Calculated properties

Mg<sub>5</sub>In<sub>2</sub>Ga (100) surface [No. 139], 4.5-Å-thick slab by GGA-PBEsol → work function 3.80 eV
Ni<sub>2</sub>AuSn [No. 139] by GGA-PBEsol (remark: without LO-TO splitting) → highest zone-center phonon 220 cm⁻¹
VMnFeAl [F-43m], (110) surface, 8.0 Å film by rev-vdW-DF2 (remark: doubtful: it includes the strain energy of another functional's geometry) → surface energy 2.97 J/m²
Mg<sub>2</sub>Cd<sub>3</sub>Zn<sub>3</sub>O<sub>8</sub> [No. 6] by r²SCAN → calculated widest gap near the Fermi level 0.977 eV, calculated gap between filled and empty levels 0.977 eV
HfTi<sub>2</sub>N [No. 65] by WC → density of states within about 0.2 eV of the Fermi level 0.422 states/eV per atom, mean Fermi velocity 3.622 10⁵ m/s
Mn2IrRh2PtGa2 [P-4m2] by HSE → magnetic moment 1.17 μB per atom
Ag<sub>7</sub>Cu (100) surface [No. 65], 15.5-Å-thick slab by LDA → density of states within about 0.2 eV of the Fermi level 0.268 states/eV per atom
Sc<sub>4</sub>ZrRu<sub>5</sub> (110) surface [No. 123], 6.8-Å-thick slab by r²SCAN+SOC → calculated band gap 0.00 eV
Hf<sub>2</sub>Nb<sub>2</sub>CN<sub>2</sub> (100) surface [No. 44], 4.4-Å-thick slab by r²SCAN → density of states within about 0.2 eV of the Fermi level 0.414 states/eV per atom
Zn<sub>6</sub>S<sub>2</sub>Se<sub>3</sub>Te [No. 8], P at the Se position (site 2 of 3), 1/9 substitution by r²SCAN+D3(BJ) → calculated widest gap near the Fermi level 1.748 eV, calculated gap between filled and empty levels 0.000 eV
ThNI, Br at the I position in a sheet, 12.5% Br doping by HISS+SOC → electron affinity 2.47 eV
Nb<sub>3</sub>B<sub>4</sub> (010) surface [No. 71], 4.9-Å-thick slab by r²SCAN → density of states within about 0.2 eV of the Fermi level 0.652 states/eV per atom